Q: What does DFT-r2SCAN give for Zr6NiGa2 in P-62m?
A: The Ga 4p electron count per atom (filled states) is 2.4 and the occupied Ga 4p band centre relative to E$_{F}$ is -2.00 eV.

Q: What does r²SCAN+rVV10 give for Y2NiTe in R3m?
A: The Y 4d electron count per atom (filled states) is 2.1, the occupied Y 4d band centre relative to E$_{F}$ is -2.32 eV, the Ni 3d electron count per atom (filled states) is 8.9, the occupied Ni 3d band centre relative to E$_{F}$ is -1.98 eV, the Te 5s electron count per atom (filled states) is 1.7 and the occupied Te 5s band centre relative to E$_{F}$ is -11.90 eV.

Task: estimate the DFT-r2SCAN result for InPd$_{5}$Sc$_{2}$ in Pbam.
Answer: In 5p electron count per atom (filled states) 2.5 and occupied In 5p band centre relative to E$_{F}$ -3.51 eV

Task: estimate the DFT-r2SCAN result for BaF$_{4}$Pb in P4/mmm.
Answer: Ba 5p electron count per atom (filled states) 5.9, band center ε_5p − E$_{VBM}$ of occupied Ba states -9.48 eV, Pb 6s electron count per atom (filled states) 1.9, band center ε_6s − E$_{VBM}$ of occupied Pb states -4.40 eV, Pb 6p electron count per atom (filled states) 0.7 and band center ε_6p − E$_{VBM}$ of occupied Pb states -3.03 eV

Task: estimate the DFT-r2SCAN result for NbMnRh6 in P4/mmm, No. 123.
Answer: Nb 4d electron count per atom (filled states) 4.0, occupied Nb 4d band centre relative to E$_{F}$ -3.16 eV, Mn 3d electron count per atom (filled states) 5.5, occupied Mn 3d band centre relative to E$_{F}$ -2.82 eV, Rh 4d electron count per atom (filled states) 8.2 and occupied Rh 4d band centre relative to E$_{F}$ -2.84 eV

Q: What does DFT-r2SCAN give for trirutile-type magnesium ditantalate?
A: The Ta 5d electron count per atom (filled states) is 2.3, the band center ε_5d − E$_{VBM}$ of occupied Ta states is -4.12 eV, the O 2p electron count per atom (filled states) is 5.0 and the band center ε_2p − E$_{VBM}$ of occupied O states is -2.68 eV.

Task: estimate the DFT-r2SCAN result for Al$_{2}$GaSrZn in Imm2.
Answer: Al 3p electron count per atom (filled states) 2.6 and occupied Al 3p band centre relative to E$_{F}$ -2.94 eV

Q: What does DFT-r2SCAN give for BaIn2Ge2 in P-3m1?
A: The Ba 5p electron count per atom (filled states) is 5.9, the occupied Ba 5p band centre relative to E$_{F}$ is -13.89 eV, the In 5s electron count per atom (filled states) is 1.1, the occupied In 5s band centre relative to E$_{F}$ is -5.96 eV, the In 5p electron count per atom (filled states) is 1.8 and the occupied In 5p band centre relative to E$_{F}$ is -3.96 eV.

Q: What does DFT-r2SCAN give for LiO$_{7}$P$_{2}$Sb in P2$_{1}$?
A: The O 2p electron count per atom (filled states) is 5.0 and the band center ε_2p − E$_{VBM}$ of occupied O states is -3.59 eV.

Q: What does r²SCAN+U+rVV10 give for CoCu$_{2}$F$_{8}$ in P$\bar{1}$?
A: The Cu 3d electron count per atom (filled states) is 8.9, the band center ε_3d − E$_{VBM}$ of occupied Cu states is -4.36 eV, the Co 3d electron count per atom (filled states) is 6.6, the band center ε_3d − E$_{VBM}$ of occupied Co states is -5.30 eV, the F 2p electron count per atom (filled states) is 5.6 and the band center ε_2p − E$_{VBM}$ of occupied F states is -3.25 eV.

Task: estimate the DFT-r2SCAN result for NiPt$_{6}$Rh$_{2}$ in C2/m.
Answer: Ni 3d electron count per atom (filled states) 8.7, occupied Ni 3d band centre relative to E$_{F}$ -2.21 eV, Rh 4d electron count per atom (filled states) 8.2, occupied Rh 4d band centre relative to E$_{F}$ -2.80 eV, Pt 5d electron count per atom (filled states) 8.9 and occupied Pt 5d band centre relative to E$_{F}$ -3.61 eV

Task: estimate the r²SCAN+U+rVV10 result for HgCoCl4 in P-42c.
Answer: Hg 5d electron count per atom (filled states) 10, band center ε_5d − E$_{VBM}$ of occupied Hg states -5.52 eV, Co 3d electron count per atom (filled states) 7.2, band center ε_3d − E$_{VBM}$ of occupied Co states -2.99 eV, Cl 3p electron count per atom (filled states) 5.6 and band center ε_3p − E$_{VBM}$ of occupied Cl states -2.02 eV

Task: estimate the DFT-r2SCAN result for O$_{6}$SbSr$_{2}$Yb in P2$_{1}$/c.
Answer: Yb 5d electron count per atom (filled states) 1.3, band center ε_5d − E$_{VBM}$ of occupied Yb states -2.93 eV, Yb 4f electron count per atom (filled states) 13, band center ε_4f − E$_{VBM}$ of occupied Yb states -1.33 eV, Sb 5s electron count per atom (filled states) 0.7 and band center ε_5s − E$_{VBM}$ of occupied Sb states -7.89 eV

Q: What does r²SCAN+rVV10 give for C10H6CdN12 in I41/amd?
A: The Cd 4d electron count per atom (filled states) is 10, the band center ε_4d − E$_{VBM}$ of occupied Cd states is -5.88 eV, the C 2p electron count per atom (filled states) is 2.6, the band center ε_2p − E$_{VBM}$ of occupied C states is -5.21 eV, the N 2p electron count per atom (filled states) is 3.5 and the band center ε_2p − E$_{VBM}$ of occupied N states is -3.62 eV.

Q: What does r²SCAN+rVV10 give for Ag$_{2}$Br$_{6}$LiPd in P1?
A: The Ag 4d electron count per atom (filled states) is 9.9, the band center ε_4d − E$_{VBM}$ of occupied Ag states is -2.41 eV, the Pd 4d electron count per atom (filled states) is 8.7, the band center ε_4d − E$_{VBM}$ of occupied Pd states is -3.19 eV, the Br 4p electron count per atom (filled states) is 5.4 and the band center ε_4p − E$_{VBM}$ of occupied Br states is -2.62 eV.

Task: estimate the DFT-r2SCAN result for CNi$_{2}$RhZn in P4/mmm.
Answer: C 2p electron count per atom (filled states) 3.4 and occupied C 2p band centre relative to E$_{F}$ -6.11 eV